Calculated properties

Zn2Si2PSb2As (space group C2) was studied in PBEsol, where its longitudinal speed of sound in a polycrystal equals 4.985 km/s, its transverse speed of sound in a polycrystal equals 2.830 km/s and its elastic Debye temperature equals 327.4 K.

Within PBEsol, RuRh2Co (space group P4/mmm, tetragonal) is found to have a longitudinal speed of sound in a polycrystal of 6.518 km/s, a transverse speed of sound in a polycrystal of 3.778 km/s and an elastic Debye temperature of 533.9 K.